Crystal, Symmetry, System, Functional, Remark, Result, experiment
AlVO4 (aluminum orthovanadate), I-4m2, -, DFT-LDA, -, calculated electronic band gap 0.49 eV, -
ordered Zr0.5Ti0.5N, P4/mmm, "neutral nitrogen monovacancy (next to 4 Ti and 2 Zr), calculated in a cell of 32 atoms", r2SCAN meta-GGA, -, electronic density of states near the Fermi level (within about 0.4 eV) 0.413 states/eV per atom, -
Ti4C3, R-3m, "zinc replacing titanium (site 2 of 2), 1 out of 16", DFT (PBEsol), -, energy of substitution 2.03 eV, -
alpha-cristobalite germanium oxide, P4_12_12, -, revPBE+D3(BJ), doubtful: it includes the strain energy of another functional's geometry, E_form -1.55 eV/atom, GeO2 (phase not stated): formation enthalpy -580 kJ/mol (298 K)
ZrO2 (zirconium oxide), Pnma, "nitrogen replacing oxygen (3-fold site), 12.5% N-doped", DFT (PBEsol), doubtful, highest spin magnetic moment among all atomic sites 0.497 μ_B, -
ScSbSe2Te, R3m, -, PBE+D3(BJ), -, mean atomic volume 26.6 Å³/atom, -
elemental silicon-III(110), -, "H-passivated thin film, t = 7.0 Å", r2SCAN meta-GGA, -, EA 3.49 eV, -
LaPd2In, P6_3/mmc, "strontium replacing lanthanum, 1 out of 8", DFT (PBEsol), -, energy of substitution 0.73 eV, -